DFT results

Q: What does HSE06@PBE give for GeSi5N8 (I-4)?
A: The calculated band gap Eg is 5.06 eV.

Q: What does GGA-PBE give for L10 AuCu?
A: The Debye temperature from elastic constants is 214.7 K.

Task: estimate the GGA-PBE result for tungsten molybdenum oxide (W2MoO9) (Cmmm, orthorhombic).
Answer: calculated lowest direct band-gap energy E_dir 1.006 eV

Q: What does PBE+D3(BJ) give for arsenolamprite (As) (at 1 GPa)?
A: The lowest q = 0 optical phonon frequency ν_opt (minus sign if imaginary) is -32.65 cm^-1.

Q: What does DFT-LDA give for intermetallic MnFePtNi5 (Pmmm, orthorhombic)?
A: The magnetization M is 1.16 μB per atom.

Q: What does GGA-PBEsol give for ordered Zr0.5Ti0.5Cu (Amm2, orthorhombic) (+1.6% biaxial strain in the (100) plane, other dimensions held)?
A: The density of electronic states g(E) within roughly 0.2 eV on either side of the Fermi level is 1.191 states/eV per atom, the mean Fermi velocity ⟨vF⟩ is 1.927 10⁵ m/s, the strain energy is 5.738 meV per atom and the average in-plane stress (tensile positive) is 4.216 GPa.

Task: estimate the revPBE result for CoNi2Si6 (I4/mmm).
Answer: density of electronic states g(E) within roughly 0.4 eV on either side of the Fermi level 0.153 states/eV per atom

Q: What does HSEsol give for Sc3InN4 (Cmmm) (+1% uniaxial strain along [001])?
A: The calculated lowest direct band-gap energy E_dir is 1.777 eV.

Task: estimate the GGA-PBEsol result for AlCNi3 (Pm-3m, cubic) (+4.5% uniaxial strain along [110], other dimensions held).
Answer: density of electronic states g(E) within roughly 0.2 eV on either side of the Fermi level 0.440 states/eV per atom, strain energy 18.48 meV per atom and tension-positive uniaxial stress 12.48 GPa

Q: What does r²SCAN give for In3ScO6 (R3) (on the lattice of In3GaO6)?
A: The calculated lowest direct band-gap energy E_dir is 3.164 eV.

Q: What does GGA-PBEsol give for a freestanding sheet of cadmium selenide (CdSe)?
A: The electron affinity is 4.69 eV.

Q: What does GGA-PBEsol give for praseodymium nitride (PrN) (Fm-3m, cubic) (remark: without LO-TO splitting)?
A: The highest optical phonon frequency at Γ is 264 cm^-1.

Task: estimate the PET-MAD-S 1.6 (machine-learned potential) result for intermetallic AgCuPdAl (F-43m, cubic).
Answer: ΔHf -0.31 eV/atom

Task: estimate the GGA-PBE result for NdNi2Bi2 (P4/nmm).
Answer: volume 22.0 Å³/atom

Q: What does GGA-PBE give for Pb2ZrSnO6 (Pmm2) (-0.5% biaxial strain in the (001) plane)?
A: The volume is 14.4 Å³/atom.

Q: What does HSEsol give for ordered Sc0.5Ga0.5N (P3m1, trigonal)?
A: The calculated band gap Eg is 3.43 eV.

Q: What does GGA-PBEsol give for lanthanum aluminum gallium oxide (LaAlGa2O6) (R3, rhombohedral) (on the lattice of InAlGa2O6)?
A: The average nearest-neighbor distance ⟨dNN⟩ is 1.941 Å and the average La-site bond length (6 nearest neighbors) is 2.455 Å.

Task: estimate the PW91 result for Ta3SiGe4 (P-43m, cubic).
Answer: calculated band gap Eg 0.00 eV

Q: What does rSCAN give for a freestanding sheet of Mo3SSe2Te3?
A: The calculated band gap Eg is 0.00 eV.

Q: What does r²SCAN give for GeSiCSn (Cm) (-0.75% biaxial strain in the (001) plane)?
A: The a is 13.39 Å, the lattice parameter b is 3.100 Å, the unit-cell parameter c is 7.179 Å, the density ρ is 5.298 g/cm^3, the average nearest-neighbor distance ⟨dNN⟩ is 2.087 Å and the shortest C–neighbor distance in the first coordination shell is 1.806 Å.

Task: estimate the CHGNet 0.3.0 (machine-learned potential) result for PbSrFeBiO6 (F-43m, cubic) (remark: not the ground state).
Answer: lowest q = 0 optical phonon frequency ν_opt (minus sign if imaginary) -176.4 cm^-1

Q: What does GGA-PBE give for yttrium aluminum silicide (Y2AlSi2) (Immm, orthorhombic) (-0.75% biaxial strain in the (001) plane)?
A: The density of electronic states g(E) within roughly 0.2 eV on either side of the Fermi level is 0.459 states/eV per atom.

Q: What does GGA-PBEsol give for Tl2Te5 (I4/m)?
A: The a is 7.953 Å, the unit-cell parameter c is 7.383 Å, the density ρ is 7.445 g/cm^3, the average nearest-neighbor distance ⟨dNN⟩ is 2.911 Å, the shortest Tl–neighbor distance in the first coordination shell is 2.895 Å and the largest Tl–ligand distance in the first coordination shell is 2.895 Å.

Task: estimate the r²SCAN result for SnHgSTe (Pmm2, orthorhombic) (on the lattice of PbHgSTe).
Answer: average nearest-neighbor distance ⟨dNN⟩ 2.761 Å and average Sn-site bond length (6 nearest neighbors) 3.135 Å